H-terminated GaP(001)-(2×2), reaction P2(g) → P2* (adsorption of a growth species), one H on each dimer, 1.18 nm² cell by RPBE//r²SCAN+rVV10 (remark: not checked against measurements) → adsorption energy (negative if bound) 0.18 eV
methylated amorphous SiO2 with 2.8 × 10¹⁴ Si-CH3/cm² and 1.4 × 10¹⁴ OH/cm² (SiOCH model), reaction O-H* + HfCp(NMe2)3 → O-Hf(C5H5)(NMe2)2* + HNMe2 (HfCp(NMe2)3 = (cyclopentadienyl)tris(dimethylamido)hafnium), at a gas pressure of 10 Pa, in a 1.45 nm² simulation cell by transition-state theory on optB88-vdW//r²SCAN+rVV10 (remark: r2SCAN+rVV10 missed its lab check on sticking probabilities; one patch of a glass that a learned potential made; the slab may have a lower form) → log10 of the net rate per site in s⁻¹ at 150 °C, for this reaction in the absence of competing ones 4.1, log10 of the net rate per site in s⁻¹ at 250 °C, for this reaction in the absence of competing ones 4.1, log10 of the net rate per site in s⁻¹ at 350 °C, for this reaction in the absence of competing ones 4.0, log10 of the net rate per site in s⁻¹ at 450 °C, for this reaction in the absence of competing ones 3.8
θ-TaN [P-6m2], O on N's site next to a vacancy of N, in the lowest form on its migration path by DFT-r2SCAN (remark: a rival form or path lies close; a doubtful electronic state; not checked against measurements) → algebraically smallest eigenvalue of Pij, the elastic dipole tensor (positive if the crystal expands) -0.4 eV, intermediate principal elastic dipole component (sign convention: positive = expansive) -0.4 eV, elastic dipole tensor, max. principal value (> 0 for expansion) 3.3 eV
wurtzite ZnO [P63mc], Ti on Zn's site, with the pure elements as reservoirs by rev-vdW-DF2 with HSE06 band edges (remark: not checked against measurements) → defect formation energy at mid-gap -5.09 eV, ground-state defect charge for EF − EV = Eg/2 2 e
gas-phase dissociation ZnCl2(py)⁺ → ZnCl2 + pyridine⁺, py: pyridine by ωB97M-V//ωB97X-D3(BJ) (remark: not checked against measurements) → energy change on dissociation at 0 K 0.65 eV
wurtzite Al0.83Sc0.17N with Lu on 12.5% of the cation sites, stress-free, one quasi-random Al34Sc8Lu6N48 cell by r²SCAN+rVV10 → √(C33^D/ρ) 7.88 km/s
uncharged aqueous species [Zr(C5H7O2)(OH)3(H2O)], distorted octahedral, singlet, ligand bound by 2 carbonyl O; ligand, in any protonation state: acetylacetonate by ωB97M-V/SMD//B3LYP-D4 with no outer waters → orbital energy of the HOMO -9.061 eV, LUMO level (possibly a diffuse orbital) 0.421 eV, continuum-model energy of solvation -130.0 kJ mol⁻¹, μ 12.25 D
surface reaction CH4(ads) → CH3(ads) + H(ads) on the Mo/N-terminated (001) plane of β-Mo2N by optB88-vdW//rev-vdW-DF2 (remark: not checked against measurements) → reaction energy relative to isolated adsorbed species, without coadsorbate interactions 0.02 eV
unsupported 6-cation-layer (100) slab cleaved from ferroelectric o-HfO2 (Pca21), polar axis: c, adsorbate: O as peroxide, atoms added per face per cell: 1, cell area: 25 Å² by HSE06 on r²SCAN+rVV10 geometries (remark: not checked against measurements; the k-mesh can miss a band edge) → ionization energy averaged over both surfaces 8.32 eV, mean electron affinity of the two faces 2.45 eV, calculated band-gap energy (counting any surface states) 5.87 eV
gas-phase dissociation Te(SiMe3)F → TeF + SiMe3 by ωB97M-V//ωB97X-D3(BJ) (remark: not checked against measurements) → dissociation energy at 0 K 2.87 eV
amorphous InGaZnO4, O atom (bonded to 2 In, 1 Ga and 1 Zn; 2.78 Å from the defect) at interstitial H (charge +1; as a hydroxyl; nearest metals Ga at 2.6 Å, In at 2.6 Å, Zn at 2.6 Å, Zn at 2.9 Å and Ga at 3.2 Å) by HSE06 on r²SCAN geometries (remark: such values missed their lab check; a learned potential made the glass; includes a lasting rearrangement of the glass) → ¹⁷O quadrupolar coupling constant C_Q -0.71 MHz
pristine NiAl(110), intact adsorbed CO, surface concentration Γ = 1.08 nm⁻² by r²SCAN on r²SCAN+rVV10 geometries → surface work function in the presence of the adsorbate 4.92 eV